Simulation summary

Task: estimate the r2SCAN+U result for Y4FeTaO10 (Pmc21).
Answer: cell volume per atom 13.2 Å³/atom

Q: What does DFT (r2SCAN) give for NbCu4 (P2/m)?
A: The cell volume per atom is 12.7 Å³/atom.

Q: What does r2SCAN+U give for InTiF4 (Cmc21)?
A: The site magnetic moment (max.) is 0.70 μB, the Js is 0.00 T and the energy gain of the FM state over the most stable alternative spin configuration is -11 meV per magnetic atom.

Task: estimate the DFT (r2SCAN) result for FeAgAl2 (C2/m).
Answer: site magnetic moment (max.) 2.38 μB, Js 0.00 T, unsigned degree of spin polarisation at EF 0.00 % and energy gain of the FM state over the most stable alternative spin configuration -97 meV per magnetic atom

Q: What does GW (G0W0 from r2SCAN) give for BPO4 (C2221)?
A: The calculated VBM–CBM gap is 10.73 eV.

Task: estimate the DFT (r2SCAN) result for AcBiOF4 (P3m1).
Answer: E_form -3.28 eV/atom

Q: What does DFT (r2SCAN) give for RbAg2F4 (Fddd)?
A: The cell volume per atom is 17.6 Å³/atom.

Q: What does PBEsol+DMFT at 600 K with a fixed double counting give for Mn2NbAl (Fm-3m) (double counting: fixed, bands: pbesol, kelvin: 600)?
A: The magnetic-ion character at the poorer band edge in DMFT, set to 0 if gapless or if a wide band determines the gap is 0.00 %.

Task: estimate the DFT (r2SCAN) result for MgMnF6 (R-3).
Answer: calculated minimum direct band gap 3.29 eV

Q: What does DFT (r2SCAN) give for AgGaSiO5 (Pc)?
A: The calculated VBM–CBM gap is 1.23 eV.

Task: estimate the DFT (r2SCAN) result for SrYMgZr2N5 (P3m1).
Answer: shear modulus G 80 GPa and modulus of elasticity 206 GPa

Task: estimate the DFT (r2SCAN) result for KAlBi (P4/nmm).
Answer: magnetization M 0.00 Bohr magnetons per atom

Q: What does DFT (r2SCAN) give for In2B3 (C2/m)?
A: The cell volume per atom is 15.9 Å³/atom.

Q: What does r2SCAN+rVV10 give for Y2GaP3 (R3m)?
A: The E_form is -1.20 eV/atom.

Q: What does DFT (r2SCAN) give for Li5Fe4Co2As6 (Cmm2)?
A: The density is 5.14 g/cm^3, the E_compound − E_competing phases is 55 meV/atom, the cohesive energy per atom is 3.55 eV/atom and the density of states at the Fermi energy is 0.28 per eV per atom.

Q: What does DFT (r2SCAN) give for Ba2Sr2MnFeTaWO12 (Cc)?
A: The noncollinear (NCL) energy gain ΔE vs. the lowest collinear (CL) state is 0.0 meV per magnetic atom, the stabilisation energy of non-collinear magnetic order at fixed crystal structure is 0.0 meV per magnetic atom, the noncoplanar energy gain ΔE vs. the lowest collinear or coplanar spin arrangement is 0.0 meV per magnetic atom, the energy gain of the lowest magnetic state found (collinear or noncollinear) over the trial's own order is 0.0 meV per magnetic atom, the net magnetic moment per magnetic atom with unconstrained spin directions is 0.00 μB and the magnetisation μ₀M with spins free to rotate is 0.00 T.

Q: What does r2SCAN+rVV10 give for Hf4MnCo3 (Im-3m)?
A: The site magnetic moment (max.) is 1.27 μB, the Js is 0.22 T, the unsigned degree of spin polarisation at EF is 61 % and the energy gain of the FM state over the most stable alternative spin configuration is 48 meV per magnetic atom.

Q: What does r2SCAN+U give for ZnCr2O4 (Fd-3m)?
A: The bulk modulus K is 199 GPa.
In experiments on it, the bulk modulus is 183.1 GPa (spinel).

Task: estimate the DFT (r2SCAN) result for Mg3Fe3SnGe2 (Pmmn).
Answer: density 5.46 g/cm^3, E_compound − E_competing phases 101 meV/atom, cohesive energy per atom 3.45 eV/atom and density of states at the Fermi energy 0.43 per eV per atom

Task: estimate the r2SCAN+U result for MgV2O3 (I4/mmm).
Answer: magnetization M 0.00 Bohr magnetons per atom

Q: What does DFT (r2SCAN) give for YFe3Ir2 (P6/mmm)?
A: The cell volume per atom is 16.4 Å³/atom.

Task: estimate the r2SCAN+rVV10 result for Nb5Se4 (I4/m).
Answer: E_form -0.82 eV/atom

Task: estimate the r2SCAN+rVV10 result for Ba4Mn2As2Te3 (I4/mmm).
Answer: magnetization M 0.00 Bohr magnetons per atom

Q: What does r2SCANh give for SrCa2LaMnFeNb2O12 (Cc)?
A: The calculated VBM–CBM gap is 1.55 eV.

Q: What does DFT (r2SCAN) give for ZrIr2Pt (P4/mmm)?
A: The energy released on N2 uptake is 1.51 eV per molecule and the N2 mass uptake (step 1) is 1.9 %.

Task: estimate the G0W0 from r2SCAN (with r2SCAN's spin-orbit coupling added) result for CsTaS3 (Cmc21).
Answer: calculated minimum direct band gap (G0W0+SOC) 1.68 eV and calculated offset of the smallest direct gap above the band gap in G0W0 with SOC 0.00 eV

Task: estimate the DFT (r2SCAN) result for Nb5Rh4B6 (Cc).
Answer: magnetization M 0.00 Bohr magnetons per atom

Q: What does r2SCAN+U give for AlMo2(BO3)3 (C2/c)?
A: The magnetization M is 0.00 Bohr magnetons per atom.

Task: estimate the DFT (r2SCAN) result for BaFe4O7 (P63/m).
Answer: magnetization M 0.00 Bohr magnetons per atom

Task: estimate the DFT (r2SCAN) result for Sr2YAlO5 (P21/c).
Answer: E_form -3.35 eV/atom

Task: estimate the DFT (r2SCAN) result for Ta4CuC (C2/m).
Answer: density 14.74 g/cm^3, E_compound − E_competing phases 72 meV/atom, cohesive energy per atom 7.50 eV/atom and density of states at the Fermi energy 0.56 per eV per atom

Q: What does DFT (r2SCAN) give for BiVO4 (R3m)?
A: The calculated VBM–CBM gap is 3.25 eV.